## FeZr2S4 (#8), absolute temperature 300 K
r²SCAN results
intragrain lattice thermal conductivity along a for a grain size of 100 nm: 3.7 W/(m K)
intragrain lattice thermal conductivity along b for a grain size of 100 nm: 8.0 W/(m K)
κL along c in a single 100 nm grain: 5.7 W/(m K)